Computed values

| crystal | case | method | smallest bond length between C of the adsorbate and Ru of the surface [Å] | C–H bond length in the adsorbate [Å] | adsorbate C–C bond length [Å] | C–O bond length in the adsorbate [Å] |
|---|---|---|---|---|---|---|
| CH3CO adsorbed on Ru(0001) precovered with 13.8 O per nm² | 1.02 nm² cell | rev-vdW-DF2 | 2.27 | 1.10 | 1.50 | 1.19 |